Calculated properties

r²SCAN+rVV10 shifted to the HSE06 gap gives CdClF in R-3m, #166 a refractive index at 589 nm (across c) of 1.80 and a refractive index at 589 nm (along c) of 1.76.
DFT-r2SCAN gives the Co-Pd compound Co7Pd in P-6m2, #187 a resistivity times mean free path along worst axis of 10.5 ×10⁻¹⁶ Ω m² and a spin polarisation of current of 69 %.
r²SCAN+rVV10 shifted to the HSE06 gap predicts that CaCs2Cl3F in Immm, #71 has an onset of direct absorption at 1 per μm of 6.90 eV, a computed onset above band gap of 0.10 eV, an onset of direct absorption at 10 per μm of 7.37 eV, a direct absorption at 589 nm of 0.00 per μm and an efficiency of an ideal solar cell 0.5 μm thick by direct absorption of 0.0 %.
r²SCAN+U shifted to the HSE06 gap gives K2CeInBr8 (potassium cerium indium bromide) in P2/m, #10 an onset of direct absorption at 1 per μm of 4.57 eV, a computed onset above band gap of 1.13 eV, an onset of direct absorption at 10 per μm of 5.47 eV, a direct absorption at 589 nm of 0.00 per μm and an efficiency of an ideal solar cell 0.5 μm thick by direct absorption of 0.1 %.
r²SCAN+U+rVV10 gives WTeBr9 in P21/m a Neel temperature of 13 K, a mean field temperature of 23 K, a Curie Weiss temperature of 9.9 K, a magnon bandwidth of 20 meV, a fastest magnon speed of 4.4 km/s and a slowest magnon speed of 1.9 km/s.
DFT-HSE06 gives LaVF6 (lanthanum vanadium fluoride) in Fm-3m, #225 a computed band gap of 3.6 eV.
r²SCAN + SOC predicts that Sc2WMn3 in C2/m has a magnetic anisotropy constant of 4.76 MJ/m³ and a magnetic anisotropy energy of 1.0 meV per magnetic atom.
DFT-r2SCAN predicts that MnCu4Ga in Cmmm has a quadrupole coupling size (Ga) of 5.15 MHz and a highest NQR line (Ga) of 2.85 MHz.
DFT-r2SCAN predicts that the Nb-W-Mo compound Nb2WMo2 in Cmcm, #63 has a mean Bader basin volume (Nb) of 14.7 Å³, a mean Bader basin volume (W) of 18.9 Å³ and a mean Bader basin volume (Mo) of 17.2 Å³.
r²SCAN+U shifted to the HSE06 gap gives TlAc2CoO6 (thallium actinium cobalt oxide) in P4mm, #99 a refractive index at 589 nm (across c) of 2.33 and a refractive index at 589 nm (along c) of 2.31.
DFT-r2SCAN gives CaCu8In3 in R3m a width of hyperbolic range of 0.00 eV and a mean interband ε2 from 800 to 2500 nm of 44.
DFT-r2SCAN gives La2RhGa4Sn2 in I4/mmm an electrons per atom (filled shells, La 5d) of 2.4, a band centre from the Fermi level (filled shells, La 5d) of -2.78 eV, an electrons per atom (filled shells, La 4f) of 0.2, a band centre from the Fermi level (filled shells, La 4f) of -1.47 eV, an electrons per atom (filled shells, Rh 4d) of 8.4 and a band centre from the Fermi level (filled shells, Rh 4d) of -2.78 eV.